Crystal & Case & Method & Remark & Result \\
\hline
bare Ru(0001) slab & bis(hexafluoroacetylacetonato)copper adsorbed on a full inhibitor layer of aniline (bound by aniline → C6H6N* + ½ H2; 1.9 per nm²), less one molecule per cell,, lateral cell area 1.57 nm², under 10 Pa of gas & transition-state theory on optB88-vdW//r²SCAN+rVV10 & not checked against measurements; with estimated vibrations & lg θ_eq for molecular adsorption at 250 °C, with no reactions considered 0.0 \\
amorphous HfO2 with 6.7 OH per nm² & reaction C6H4N3* + H* → benzotriazole at a full inhibitor layer of benzotriazole (bound by benzotriazole + OH* → C6H4N3* + H2O; 4.2 per nm²), 1.19 nm² cell & transition-state theory on r²SCAN+rVV10 & this method missed its lab check on layers' densities and losses; one patch of a glass that a learned potential made; the loss may only thin the layer & log10 of net reaction events per site per second at 150 °C, disregarding competing reactions 3.8; log10 of net reaction events per site per second at 250 °C, disregarding competing reactions 6.3; log10 of net reaction events per site per second at 350 °C, disregarding competing reactions 8.0; log10 of net reaction events per site per second at 450 °C, disregarding competing reactions 9.1 \\
bare Mo(110) slab & reaction MoF6 → MoF5* + F* at a full inhibitor layer of butanal (bound by butanal → C4H7O* + ½ H2; 5.9 per nm²), less one molecule per cell,, 1.54 nm² periodic slab model & r²SCAN+rVV10 & not checked against measurements; other bonds change too; the inhibitors move aside, over an unknown barrier; the top may be a constrained point on the way into the layer & transition-state energy relative to the separated reactants -1.29 eV; TS energy on the inhibited surface relative to that on the uninhibited surface, each at its best site 2.09 eV \\
a-Si3N4 slab terminated by NH2 (4.3 nm⁻²) and NH (4.3 nm⁻²) & reaction [C6H5O]* + MoCl5 → Cl* + [C6H5O]MoCl4 at a full inhibitor layer of phenol (bound by phenol → C6H5O* + H*; 1.7 per nm²), less one molecule per cell,, lateral cell area 1.16 nm², under 10 Pa of gas & transition-state theory on HSE06-D3(BJ)//r²SCAN+rVV10 & not checked against measurements; from a constrained structure, not a true saddle; its edge-sharing tetrahedra may be unusually reactive; its electronic state is in doubt; one patch of a glass that a learned potential made; the slab has a lower form; with estimated vibrations & log10 of net reaction events per site per second at 250 °C, disregarding competing reactions -12.5; log10 of net reaction events per site per second at 400 °C, disregarding competing reactions -9.3; log10 of net reaction events per site per second at 550 °C, disregarding competing reactions -8.0 \\
bare Cu(111) slab & reaction [C6H6N]* + AlHMe2 → Me* + [C6H6N]AlHMe (AlHMe2 = hydridodimethylaluminium) at a full inhibitor layer of aniline (bound by aniline → C6H6N* + ½ H2; 5.4 per nm²), lateral cell area 1.48 nm², under 10 Pa of gas & transition-state theory on rev-vdW-DF2//r²SCAN+rVV10 & not checked against measurements; a lower path may exist; an inhibitor lifts off the surface, over an unknown barrier; from a constrained structure, not a true saddle; includes a rearrangement of the surface; its electronic state is in doubt; the final products' energy is unknown; the top may be a constrained point on the way into the layer; with estimated vibrations & log10 of net reaction events per site per second at 150 °C, disregarding competing reactions -38.1; log10 of net reaction events per site per second at 250 °C, disregarding competing reactions -30.6; log10 of net reaction events per site per second at 350 °C, disregarding competing reactions -25.5 \\
clean (100)-oriented TiN surface & reaction [C6H5N]H* + InCp → [C6H5N]In* + CpH (InCp = (cyclopentadienyl)indium) at a full inhibitor layer of aniline (bound by aniline → C6H6N* + ½ H2; 4.5 per nm²), less one molecule per cell,, lateral cell area 1.78 nm², under 10 Pa of gas & transition-state theory on rev-vdW-DF2//r²SCAN+rVV10 & not checked against measurements; with estimated vibrations & log10 k_r (reverse reaction, k_r in s⁻¹) at 250 °C 5.9; Arrhenius desorption energy E_des of the gaseous product, T = 250 °C 0.53 eV; log10(k_des/s⁻¹) of the gaseous product at 250 °C 11.6; log10 γ (γ = reaction probability per collision) at 250 °C -14.0 \\
bare W(110) slab & tetrakis(dimethylamido)hafnium adsorbed on a full inhibitor layer of butylsilane (bound by SiH3(nBu) → SiC4H11* + ½ H2; 4.7 per nm²), lateral cell area 1.48 nm², under 10 Pa of gas & transition-state theory on optB88-vdW//r²SCAN+rVV10 & not checked against measurements; with estimated vibrations & lg θ_eq for molecular adsorption at 250 °C, with no reactions considered -7.9 \\
α-cristobalite SiO2(101) with 4.9 Q³ silanols per nm² & reaction Mo(CO)6 → Mo(CO)5* + CO, 1.63 nm² periodic slab model & HSE06-D3(BJ)//r²SCAN+rVV10 & r2SCAN+rVV10 missed its lab check on barriers & activation energy from the adsorbed state 1.34 eV; transition-state energy relative to the separated reactants 0.73 eV \\
amorphous Si2N2O (1.7 NH2/nm², 3.4 OH/nm², 3.4 NH/nm²) & reaction N-H* + Hf(NMe2)4 → N-Hf(NMe2)3* + HNMe2 (Hf(NMe2)4 = tetrakis(dimethylamido)hafnium) at a full inhibitor layer of (dimethylamino)trimethylsilane (bound by SiMe3(NMe2) + H* → SiC3H9* + C2H7N; 2.5 per nm²), 1.18 nm² periodic slab model & r²SCAN+rVV10 & one patch of a glass that a learned potential made; the slab has a lower form & smaller reactive H-N separation at the transition state 1.13 Å; d_long(H-N) of the reacting pairs at the TS 1.54 Å; smaller reactive Hf-N separation at the transition state 2.25 Å; d_long(Hf-N) of the reacting pairs at the TS 3.07 Å \\
amorphous MoO3 with 4.1 OH per nm² (a model of molybdenum's native oxide), carrying the product of Ru(chd)(CO)3 → Ru(chd)(CO)2* + CO & reaction Ru(chd)(CO)2* + H2 → Ru(chd)(CO)2(H2) (which leaves the surface), 1.46 nm² cell & HSE06-D3(BJ)//r²SCAN+rVV10 & not checked against measurements; its electronic state is in doubt; one patch of a glass that a learned potential made; the precursor's own reaction is doubtful & reaction energy from the separated reactants to the adsorbed products -0.43 eV; ΔE_rxn (separated reactants → separated products) 0.93 eV; reaction energy for desorption of the gaseous product 1.36 eV \\
native cobalt oxide, modelled as wurtzite CoO(0001) with 5.7 bridging OH/nm² & reaction C4H12NSi* + H2 → C4H13NSi + H* at a full inhibitor layer of bis(dimethylamino)dimethylsilane (bound by SiMe2(NMe2)2 + H* → SiC4H12N* + C2H7N; 2.8 per nm²), lateral cell area 1.40 nm², under 10 Pa of gas & transition-state theory on optB88-vdW//r²SCAN+rVV10 & r2SCAN+rVV10 missed its lab check on layers' densities and losses; a higher saddle may lie on the way; this method nearly closes the oxide's gap; with estimated vibrations & log10 of net reaction events per site per second at 150 °C, disregarding competing reactions -24.1; log10 of net reaction events per site per second at 250 °C, disregarding competing reactions -19.0; log10 of net reaction events per site per second at 350 °C, disregarding competing reactions -15.5; log10 of net reaction events per site per second at 450 °C, disregarding competing reactions -12.9 \\
hydrogen-terminated silicon (110) surface with one H atom on each topmost Si & reaction Si-H* + Hf(MeCp)2Me(OMe) → Si-Hf(MeCp)2Me* + MeOH (Hf(MeCp)2Me(OMe) = methoxo(methyl)bis(methylcyclopentadienyl)hafnium), 1.25 nm² periodic slab model & r²SCAN+rVV10 & this method missed its lab check on barriers; a lower path may exist; the saddle may be that of another motion & activation energy from the adsorbed state 2.30 eV; transition-state energy relative to the separated reactants 1.73 eV \\